Calculated properties

Q: What does GGA-PBE give for BeSiN₂ (P-6m2)?
A: The density of states within about 0.2 eV of the Fermi level is 0.104 states/eV per atom.

Q: What does r2SCAN meta-GGA give for C40 VSi₂?
A: The density of states within about 0.2 eV of the Fermi level is 0.543 states/eV per atom.

Task: estimate the GGA-PBEsol result for HfTaSi₂ (hafnium tantalum silicide) (Cmmm).
Answer: density of states within about 0.2 eV of the Fermi level 0.487 states/eV per atom

Task: estimate the SCAN result for a 2D sheet of Re₃S₄Se₂.
Answer: density of states within about 0.2 eV of the Fermi level 0.355 states/eV per atom

Task: estimate the vdW-DF result for Ti₂TaNi₂PdGe₃ (Amm2) (+1.5% biaxial strain in the (001) plane, other dimensions held) (remark: doubtful: the average over energy may be far from the value at the Fermi level itself, and can even change the other way).
Answer: density of states within about 0.2 eV of the Fermi level 0.621 states/eV per atom

Task: estimate the GFN1-xTB (tight binding) result for SbB3N4 (Pmm2) (on the lattice of AlB3N4) (remark: doubtful: it relaxed to a cell whose proportions differ from the given one's by over 8%).
Answer: density of states within about 0.2 eV of the Fermi level 0.450 states/eV per atom

Q: What does r2SCAN meta-GGA give for the Pt-Cu compound PtCu₅ (C2/m) (+0.5% uniaxial strain along [001])?
A: The density of states within about 0.2 eV of the Fermi level is 0.299 states/eV per atom, the energy relative to the unstrained cell is 0.102 meV/atom and the uniaxial stress, positive in tension is 0.627 GPa.

Q: What does WC give for the Fe-Ni compound Fe₂Ni (Fd-3m)?
A: The density of states within about 0.2 eV of the Fermi level is 0.873 states/eV per atom, the spin polarisation near the Fermi level is -32.55 % and the largest spin moment on one atom is 1.944 μB.

Task: estimate the PBE+D3(BJ) result for ordered TiS₁.₅Se₀.₅ (P3m1) (remark: doubtful).
Answer: density of states within about 0.2 eV of the Fermi level 0.302 states/eV per atom

Task: estimate the GGA-PBE result for RhIrO₄ (rhodium iridium oxide) (Cmmm).
Answer: density of states within about 0.2 eV of the Fermi level 0.544 states/eV per atom

Q: What does GGA-PBEsol give for Nb₂NAsO (P2/m) (at 4 GPa)?
A: The density of states within about 0.2 eV of the Fermi level is 0.504 states/eV per atom.

Q: What does GGA-PBE give for Nb4CN3 (Pmm2) (at 3 GPa)?
A: The density of states within about 0.2 eV of the Fermi level is 0.388 states/eV per atom.

Q: What does GGA-PBE give for CsScBr2Cl (P4/mmm)?
A: The density of states within about 0.2 eV of the Fermi level is 0.534 states/eV per atom.

Task: estimate the LAK result for RuSnS4 (Cmmm).
Answer: density of states within about 0.2 eV of the Fermi level 0.467 states/eV per atom

Q: What does GGA-PBE give for PtNi₃Si₄ (platinum nickel silicide) (Pm)?
A: The density of states within about 0.2 eV of the Fermi level is 0.295 states/eV per atom.

Q: What does PW91 give for the Cu-In-Sn compound Cu₆InSn (P4/mmm)?
A: The density of states within about 0.2 eV of the Fermi level is 0.304 states/eV per atom.

Q: What does rSCAN give for hexagonal MoP (-2.25% biaxial strain in the (0001) plane)?
A: The density of states within about 0.2 eV of the Fermi level is 0.341 states/eV per atom, the mean Fermi velocity is 6.863 10⁵ m/s, the energy relative to the unstrained cell is 18.14 meV/atom and the mean in-plane stress, positive in tension is -9.304 GPa.

Task: estimate the GGA-PBE result for Nb (Fm-3m).
Answer: density of states within about 0.2 eV of the Fermi level 1.503 states/eV per atom and mean Fermi velocity 4.995 10⁵ m/s

Task: estimate the GGA-PBE result for CoPdNi₂Ge₄ (cobalt palladium nickel germanide) (Pm) (on the lattice of PtPdNi2Ge4) (remark: doubtful: the average over energy may be far from the value at the Fermi level itself, and can even change the other way).
Answer: density of states within about 0.2 eV of the Fermi level 0.370 states/eV per atom

Q: What does GGA-PBEsol give for the Ir-Rh-Co compound IrRhCo₂ (Cm) (+1% uniaxial strain along [010])?
A: The density of states within about 0.2 eV of the Fermi level is 1.439 states/eV per atom, the mean Fermi velocity is 3.054 10⁵ m/s, the spin polarisation near the Fermi level is -5.54 %, the largest spin moment on one atom is 1.222 μB, the energy relative to the unstrained cell is 1.451 meV/atom and the uniaxial stress, positive in tension is 3.913 GPa.

Q: What does TPSS give for ordered Ta₀.₄Nb₀.₆C (C2/m)?
A: The density of states within about 0.2 eV of the Fermi level is 0.325 states/eV per atom.

Q: What does WC give for TiWN2 (P4/mmm)?
A: The density of states within about 0.2 eV of the Fermi level is 0.503 states/eV per atom.

Q: What does TPSS give for ordered Ta₀.₆Nb₀.₄C (C2/m)?
A: The density of states within about 0.2 eV of the Fermi level is 0.327 states/eV per atom.

Task: estimate the vdW-DF2 result for PtSeTe (P3m1) (at 0.5 GPa) (remark: doubtful: it relaxed to a cell whose proportions differ from the given one's by over 8%).
Answer: density of states within about 0.2 eV of the Fermi level 0.319 states/eV per atom and mean Fermi velocity 4.139 10⁵ m/s